First-principles data

crystal  symmetry  system  method  remark  result
NbTaCSe2  -  two-dimensional (2D) nanosheet  HSE06+D3(BJ)  doubtful: it includes the strain energy of another functional's geometry  E_form -0.83 eV/atom
tetragonal AgRu4MoNbTi  P4/mmm, #123  superlattice with 1/1 periodicity  r2SCAN  -  E_form -0.13 eV/atom
tetragonal HgCdSe2  P4/mmm, #123  superlattice with 3/3 periodicity  HSE06  -  computed band-gap energy 0.00 eV
orthorhombic CoHfB3  Cmcm, #63  -  PET-OMat-S (machine-learned potential)  -  Debye temperature derived from elastic moduli 692.9 K